First-principles data

| Formula | Symmetry | Case | Method | Remark | Result |
|---|---|---|---|---|---|
| amorphous Al2O3 film surface with an areal OH density of 7.2/nm² | - | reaction O-H* + MoCl5 → O-MoCl4* + HCl at a full inhibitor layer of dichlorodimethylsilane (bound by SiMe2Cl2 + H* → SiC2H6Cl* + HCl; 3.6 per nm²), less one molecule per cell,, 1.11 nm² of surface per supercell | r2SCAN+rVV10 | one patch of a glass that a learned potential made; the slab has a lower form | Bader charge of the reacting O atom at the transition state -1.14 e; Bader charge of the reacting H atom at the transition state 0.54 e; Bader charge of the reacting Mo atom at the transition state 2.20 e; Bader charge of the reacting Cl atom at the transition state -0.58 e |
| monoclinic HfO2 | P21/c | Al on Hf's site next to interstitial H, in its lowest form at each charge | HSE06 | not checked against measurements | transition level above the valence band top at a hydrostatic volume change of -1.5% (0/-2) 4.458 eV; transition level above the valence band top at a hydrostatic volume change of +1.5% (0/-2) 4.434 eV; transition level above the valence band top at -2% biaxial strain in the (001) plane (0/-2) 4.552 eV; transition level above the valence band top at +2% biaxial strain in the (001) plane (0/-2) 4.373 eV; transition level above the valence band top at -1% strain under uniaxial stress along [100] (0/-2) 4.482 eV; transition level above the valence band top at +1% strain under uniaxial stress along [100] (0/-2) 4.397 eV |